Simulation summary

formula  symmetry  system  method  result  expt.
Hg2NBr  R3m, rhombohedral  -  PBE+D3(BJ)  formation energy 0.41 eV/atom  Hg2NBr (phase not stated): formation enthalpy 15 kcal/mol, or 0.163 eV/atom
Ta3Nb3As2P4  Cm  -1% biaxial strain in the (001) plane  DFT (PBE)  calculated band gap 0.00 eV  -
InGa5N6  Cm, monoclinic  (001) biaxial strain, ε_∥ = +1%, ε_⊥ = 0  DFT (PBEsol)  hole mass (harmonic mean over directions) 0.366 m_e; energy relative to the unstrained cell 2.846 meV/atom; mean in-plane stress, positive in tension 3.917 GPa  -
Cs2YAuCl6  Fm-3m, cubic  -  DFT (PBE)  density 3.985 g/cm³; mean distance to the nearest neighbour 2.895 Å; lattice constant a 10.84 Å; mean distance from the Cs site to its 12 nearest neighbours 3.833 Å  -
cubic perovskite FeBiO3  -  -  DFT (r2SCAN)  net magnetic moment 0.81 μB/atom  FeBiO3 (perovskite): saturation moment per atom 0.01 μB (in a saturating field, 5 K, weak ferromagnetism of canted antiferromagnet, epitaxial film, SQUID magnetometry)
VCo2Ge  Fm-3m, cubic  -  DFT (PBE)  formation energy -0.23 eV/atom  -
MnLi2Sn  Fm-3m, cubic  -  DFT (LDA)  lowest optical phonon at the zone centre (negative if imaginary) 131.4 cm⁻¹  -
AgBi2S3Br  P21/m  +2.4% uniaxial strain along [100]  DFT (PBEsol)  longest distance from Bi to its first shell of neighbours 3.336 Å; mean transverse strain -0.796 %  -